With Boltzmann equation in r²SCAN+U, with Mg's mass set to 58.7, we obtain for NiMgO₂ [I4₁/amd, tetragonal] (temperature: 300, grain: 20, mass of: Mg, mass: 58.7) (remark: without scattering by spins) a r2SCAN+U phonon thermal conductivity in the b direction at 300 K from the Boltzmann transport equation with one element's atomic mass changed of 39.04 W/mK, a κph ∥ c (300 K, phonon BTE, r2SCAN+U, mass of one atomic species changed) of 37.67 W/mK and an average lattice thermal conductivity for a grain size of 20 nm at 300 K (BTE, r2SCAN+U, atomic mass of one element changed) of 7.66 W/mK.
With r2SCAN, we obtain for the (0001) surface of Pt7Al3O6 [P-3m1] an E_surf of 1.60 J m⁻².